Crystal, System, Theory, Remark, Result
gas-phase ion-pair formation e⁻ + ZnEt(OEt) → Zn(OEt)⁻ + C2H5⁺ + e⁻, -, r²SCAN-D4//ωB97X-D3(BJ), not checked against measurements, "Eth (thermochemical, 0 K) 9.40 eV"
(101)-oriented SiO2 in the alpha-cristobalite phase with 4.9 surface F atoms per nm², "etch step (*O)SiF3 + HF(g) → *OH + SiF4(g) (HF breaking the last Si-O back bond; once the site has reacted with 2 HF), in-plane cell area of 1.63 nm²", r²SCAN+rVV10, -, ZPE correction to the activation energy from the adsorbed state -0.07 eV; ZPE correction to ETS (referenced to the separated reactants) 0.00 eV; ZPE(adsorbed reactant state) − ZPE(separated reactants) 0.08 eV; vibrational zero-point energy of the separated products relative to that of the separated reactants 0.07 eV
the gas-phase dissociative ionization e⁻ + Hf(MeCp)Me(OMe) → HfMe(OMe) + MeCp⁺ + 2 e⁻, -, ωB97M-V//ωB97X-D3(BJ), not checked against measurements; a ground state's spin is unsure, "Eth (thermochemical, 0 K) 12.36 eV"
an O vacancy in amorphous InGaZnO4 of low density (5.24 g/cm³), 168-atom sample no. 1, HISS + transition-state theory with r²SCAN prefactors, a learned potential made the glass; not checked against measurements; corrected for the glass's own relaxation, "log₁₀ Dq (cm² s⁻¹), q = +2, at 100 °C -22.7; log₁₀ Dq (cm² s⁻¹), q = +2, at 200 °C -18.3; log₁₀ Dq (cm² s⁻¹), q = +2, at 300 °C -15.4; log₁₀ Dq (cm² s⁻¹), q = +2, at 400 °C -13.4"
the reaction CH3C(CH)CHC(CH2)CH3* → CH3C(C)CHC(CH2)CH3* + H* on Ru(0001), -, r²SCAN+rVV10//rev-vdW-DF2, the same calculation in rev-vdW-DF2 missed its lab check, activation barrier relative to the adsorbed reactant 0.18 eV
free-standing (101) slab of polar orthorhombic (Pca21) Hf0.5Zr0.5O2 with 16 cation layers, "polar axis: c, ordering: alternate Hf and Zr planes, adsorbates: none", r²SCAN+rVV10, not checked against measurements; it may have no barrier to the lower form; only metastable, mean cation Bader charge QB in cation layer 1 from the positively polarised surface 2.57 e; mean cation Bader charge QB in cation layer 2 from the positively polarised surface 2.65 e; mean cation Bader charge QB in cation layer 3 from the positively polarised surface 2.67 e; mean cation Bader charge QB in cation layer 4 from the positively polarised surface 2.67 e; mean cation Bader charge QB in cation layer 5 from the positively polarised surface 2.67 e; mean cation Bader charge QB in cation layer 6 from the positively polarised surface 2.67 e
a-InGaZnO (In:Ga:Zn = 1:4:1), "O atom (neighbours Ga at 1.82 Å (which has 3 O), Ga at 1.86 Å (5 O), In at 2.11 Å (6 O); 3.04 Å from the defect) at an O vacancy (charge +1; the missing O was bonded to 1 Ga and 2 Zn; nearest metals Ga at 1.8 Å, Zn at 2.0 Å, Zn at 2.3 Å, Ga at 3.2 Å and Ga at 3.5 Å)", LAK on r²SCAN geometries, not checked against measurements; a learned potential made the glass; this form is never the stable one in HSE06, ¹⁷O isotropic hyperfine coupling constant -46.3 MHz; ¹⁷O hyperfine coupling Axx (smallest-magnitude principal value) -39.7 MHz; principal ¹⁷O hyperfine coupling constant of intermediate magnitude -40.0 MHz; principal ¹⁷O hyperfine coupling constant of largest magnitude -59.3 MHz
SiBrCH3 adsorbed on Si-terminated C54-TiSi2(111), -, rev-vdW-DF2, this method missed its lab check, "formation energy (gas-phase reference states: CH4, SiH4, HBr, H2) -1.19 eV"
single Ru adatom on 1 ML pseudomorphic Zn/Cu(100), -, r²SCAN+rVV10, "this method missed its lab check on metal adatoms; probably depends on the cell's size; functionals disagree on its spin; the added element's arrangement is assumed; one such structure, met by chance", "adsorption energy from the free atom, once it has entered or rearranged the surface -5.908 eV"
a-InGaZnO (In:Ga:Zn = 1:1:4), "Zn atom (neighbours O at 1.95, 1.96 and 1.98 Å; H at 1.70 Å; nearest metal Zn at 2.86 Å; 1.7 Å from the defect) at an O vacancy holding one H (charge +1; as H on metal; the missing O was bonded to 4 Zn; nearest metals Zn at 1.9 Å, Zn at 2.1 Å, Zn at 2.4 Å, Zn at 2.8 Å and Zn at 2.9 Å)", r2SCAN, "not checked against measurements; a learned potential made the glass; without the cell's charged background, about 0.2 eV higher per unit of positive charge; with the core hole its sign may differ", "ΔEB(Zn 1s, initial state) with respect to the pristine-film Zn average 0.55 eV; Zn 1s binding energy shift in the initial-state approximation, relative to the same atom without the defect 0.74 eV"
reaction Al(N(CH3)2)(EtCp)* → Al(N(CH3)2)* + (EtCp)* on Al-terminated RuAl(100), -, harmonic transition-state theory on RPBE//rev-vdW-DF2, -, "log10 k_fwd (s⁻¹) at 200 °C 5.6; log10 k_fwd (s⁻¹) at 300 °C 6.8; log10 k_fwd (s⁻¹) at 400 °C 7.7; lg(k_rev/s⁻¹) at 300 °C, site-normalised, unit coverages 6.2"
a-HfO2 with an OH site density of 6.7 sites/nm², "MoF6 adsorbed, supercell area of 1.19 nm²", transition-state theory on rev-vdW-DF2//r²SCAN+rVV10, not checked against measurements; includes a rearrangement of the surface; one patch of a glass that a learned potential made, Arrhenius activation energy of molecular desorption at 250 °C 1.96 eV; log10 of the molecular desorption rate constant in s⁻¹ at 150 °C -5.9; log10 of the molecular desorption rate constant in s⁻¹ at 250 °C -1.4; log10 of the molecular desorption rate constant in s⁻¹ at 350 °C 1.6; log10 of the molecular desorption rate constant in s⁻¹ at 450 °C 3.8
host-network oxygen near the interface of a-In3GaZn2O8 covered by a-HfO2, "5.5 Å into the amorphous HfO2 from interface 1, total charge +1, reaction: O-H → H on another O, sought towards the channel's middle", r2SCAN, one path at one site in one model; may include a change elsewhere in the stack; the products have a lower arrangement; only H's modes are counted; not checked against measurements, "zero-point energy of the transition state minus that of the reactant state, with hydrogen -0.139 eV; ΔZPE of the forward barrier for D -0.098 eV; zero-point shift of the backward barrier, protium -0.139 eV; zero-point energy correction to the reverse barrier for deuterium -0.098 eV; ΔZPE of reaction for H 0.000 eV; zero-point energy correction to the reaction energy, with deuterium 0.000 eV"
4H-carborundum, "Co in an interstitial position (Co(i)), in the energetically most favorable arrangement on its migration route", HSE06, not checked against measurements, defect relaxation volume for q = 0 8.7 Å^3
gallium mononitride (GaN), "substitutional Ba on the Ga site (BaGa), q = -1, defect density 1×10²⁰ cm⁻³, without phonon-carrier scattering", HSE06 (partly with r²SCAN force constants) + T-matrix and Boltzmann transport, "the same calculation in r2SCAN missed its lab check on dopants that give free carriers; the defect's scattering is probably a little low; from a small supercell, whose images affect the defect strongly", average rate of phonon scattering by defects at 1 THz 0.48 ns⁻¹; average rate of phonon scattering by defects at 1.5 THz 4.6 ns⁻¹; average rate of phonon scattering by defects at 2 THz 77 ns⁻¹; average rate of phonon scattering by defects at 3 THz 90 ns⁻¹; average rate of phonon scattering by defects at 4 THz 71 ns⁻¹; average rate of phonon scattering by defects at 6 THz 63 ns⁻¹
CH2CCH adsorbate on Mo(321), -, RPBE//rev-vdW-DF2, the same calculation in rev-vdW-DF2 missed its lab check, formation energy ΔEf with respect to gaseous CH4 and H2 2.86 eV